Calculated properties

[HSE06-D3(BJ)//r²SCAN+rVV10] amorphous HfO2 with 6.7 F per nm², reaction HfCl4 → HfCl4* (between the inhibitors) at a full inhibitor layer of aniline (bound by aniline → aniline*; 3.3 per nm²), less one molecule per cell,, 1.19 nm² cell (remark: not checked against measurements; one patch of a glass that a learned potential made; the slab has a lower form): reaction energy from the separated reactants to the adsorbed products = -2.23 eV
[rev-vdW-DF2//r²SCAN+rVV10] (101) face of α-cristobalite (SiO2) bearing 4.9 OCH3 groups per square nanometer, reaction MoCl5 → MoCl4* + Cl* (opening one of the surface's Si-O bonds), 1.63 nm² surface unit cell (remark: not checked against measurements): reaction energy from the separated reactants to the adsorbed products = 1.24 eV
[optB88-vdW//r²SCAN+rVV10] TiN(111), with a full layer of O in the places of the next N, and H on one O in three, carrying the product of O-H* + MoCp2H2 → O-MoH(C5H5)2* + H2, reaction MoH(C5H5)2* + H2 → MoH2(C5H5)2* + H* (with that H on an atom that held the fragment), 0.93 nm² surface unit cell (remark: not checked against measurements; a product has no bond to the surface, and might desorb; other bonds change too; the precursor's own reaction is doubtful; the reference surface relaxed to a lower form): reaction energy from the separated reactants to the adsorbed products, with the surface annealed = -1.49 eV
[HSE06-D3(BJ)//r²SCAN+rVV10] Mo native oxide, modeled as a-MoO3 with 4.1 OH/nm², reaction O-[C3H9Si]* + MoCl5 → O-MoCl4* + [C3H9Si]Cl at a full inhibitor layer of (dimethylamino)trimethylsilane (bound by SiMe3(NMe2) + H* → SiC3H9* + C2H7N; 2.7 per nm²), 1.46 nm² surface unit cell (remark: not checked against measurements; one patch of a glass that a learned potential made): reaction energy from the separated reactants to the adsorbed products = 0.10 eV, ΔE, separated reactants → separated products = -0.01 eV
[RPBE//r²SCAN+rVV10] H/Ru(0001) (θ = 1 ML, fcc hollows), reaction Hf(MeCp)2Me(OMe) → Hf(MeCp)2(OMe)* + Me* (Hf(MeCp)2Me(OMe) = methoxo(methyl)bis(methylcyclopentadienyl)hafnium), 1.01 nm² surface unit cell (remark: not checked against measurements): reaction energy from the separated reactants to the adsorbed products = 1.89 eV
[optB88-vdW//r²SCAN+rVV10] amorphous Al2O3 with 7.2 OH/nm², reaction MoCl5 → MoCl4* + Cl* at a full inhibitor layer of (dimethylamino)dimethyl(3,3,3-trifluoropropyl)silane (bound by SiMe2(C2H4CF3)(NMe2) + H* → SiC5H10F3* + C2H7N; 1.8 per nm²), 1.11 nm² surface unit cell (remark: not checked against measurements; a product has no bond to the surface, and might desorb; a surface atom is drawn up, over an unknown barrier; one patch of a glass that a learned potential made; other bonds change too; the slab has a lower form): reaction energy from the separated reactants to the adsorbed products = -1.56 eV
[r²SCAN+rVV10] pristine W(110), reaction Hf(NO3)4 → HfN4O12* (with its ring open) at a full inhibitor layer of butanethiol (bound by BuSH → C4H9S* + ½ H2; 6.1 per nm²), 1.48 nm² surface unit cell (remark: not checked against measurements; other bonds change too; the inhibitors move aside, over an unknown barrier): reaction energy from the separated reactants to the adsorbed products = -6.29 eV
[rev-vdW-DF2//r²SCAN+rVV10] pristine Cu(111), reaction Ir(MeCp)(chd) → Ir(MeCp)* + chd* (Ir(MeCp)(chd) = (1,3-cyclohexadiene)(methylcyclopentadienyl)iridium), 0.88 nm² surface unit cell (remark: not checked against measurements): reaction energy from the separated reactants to the adsorbed products = -0.71 eV
[RPBE//r²SCAN+rVV10] bare NiAl(110), reaction Hf(NEtMe)4 → C12H31HfN4* + H* (by C-H scission; Hf(NEtMe)4 = tetrakis(ethylmethylamido)hafnium), 0.92 nm² cell (remark: not checked against measurements): reaction energy from the separated reactants to the adsorbed products = 1.64 eV
[ωB97M-V//r²SCAN+rVV10] hydroxylated monoclinic ZrO2(-111), with 4.5 bridging OH per nm², reaction O-H* + Ru(C6H6)(chd) → O-Ru(C6H6)(chd·H)* (Ru(C6H6)(chd) = (benzene)(1,3-cyclohexadiene)ruthenium), 1.33 nm² cell (remark: not checked against measurements): reaction energy from the separated reactants to the adsorbed products = -0.07 eV
[rev-vdW-DF2//r²SCAN+rVV10] bare Mo(110), reaction MoCl5 → MoCl4* + Cl* at a full inhibitor layer of FC6H4NH2 (bound by FC6H4NH2 → C6H5NF* + ½ H2; 2.6 per nm²), 1.54 nm² cell (remark: not checked against measurements; other bonds change too; the inhibitors move aside, over an unknown barrier): reaction energy from the separated reactants to the adsorbed products = -2.46 eV
[r²SCAN+rVV10] bare cubic TaN(100), distorted, reaction C2H3O2* → C2H3O* + O* at a full inhibitor layer of acetic acid (bound by AcOH → C2H3O2* + ½ H2; 5.2 per nm²), 1.54 nm² cell (remark: this method missed its lab check on layers' densities and losses; the ideal slab's distortion is peculiar to this cell; the products may lie far above their lowest places): reaction energy ΔE, products in the adsorbed state = 1.81 eV
[rev-vdW-DF2//r²SCAN+rVV10] native-oxide model for ruthenium consisting of a disordered RuO2 layer on Ru(0001) with 3.8 OH per square nanometre, reaction AlMe2(OiPr) → AlMe(OiPr)* + Me* (AlMe2(OiPr) = isopropoxodimethylaluminium), 1.57 nm² surface unit cell (remark: not checked against measurements; a structure isn't fully relaxed; its electronic state is in doubt; one patch of a glass that a learned potential made; the reference surface relaxed to a lower form): reaction energy from the separated reactants to the adsorbed products = -3.11 eV
[HSE06-D3(BJ)//r²SCAN+rVV10] amorphous Si3N4 with 4.3 NH2 and 4.3 NH per nm², reaction N-H* + Ru(tmm)(CO)3 → N-Ru(CO)3(tmm·H)* (Ru(tmm)(CO)3 = tricarbonyl(trimethylenemethane)ruthenium) at a full inhibitor layer of 1,2-ethanedithiol (bound by ethanedithiol + NH2* → C2H5S2* + NH3; 3.4 per nm²), less one molecule per cell,, 1.16 nm² cell (remark: not checked against measurements; its edge-sharing tetrahedra may be unusually reactive; one patch of a glass that a learned potential made; the reference layer relaxed to a lower form; the slab has a lower form): reaction energy from the separated reactants to the adsorbed products = 0.29 eV